First-principles data

When triclinic Ga6InAl3P10 in P1 is calculated with DFT-LDA (remark: doubtful: it includes the strain energy of another functional's geometry), the mixing enthalpy with respect to Imm2 In2Ga3P5 and Imm2 Al2Ga3P5 is -0.312 meV/atom.